DFT results

With PBEsol on HSE06 geometries, we obtain for the point defect Ir_In in cubic indium oxide (charge +3, spin 3/2, on the In site with 6 O at a mean 2.18 Å, about S6 symmetry, nucleus: In with 6 O at 2.11 to 2.27 Å, 3.88 Å from the atom with the most spin, mean of 6 alike) (remark: the isotropic part lacks core polarization) an A_iso(¹¹⁵In) of -1.98 MHz and a ¹¹⁵In anisotropic HF coupling A_aniso (A∥ = A_iso + 2A_aniso) of 0.66 MHz.
With HSE06, we obtain for a nearest-neighbor Si_In–v_P pair in zinc-blende indium phosphide in F-43m, #216 (charge +1, spin 1/2, about Cs symmetry, nucleus: In with 4 P at 2.54 to 2.60 Å, 4.02 Å from the atom with the most spin) (remark: the isotropic part lacks core polarization) an A_iso(¹¹⁵In) of 152 MHz and a ¹¹⁵In anisotropic HF coupling A_aniso (A∥ = A_iso + 2A_aniso) of 13.8 MHz.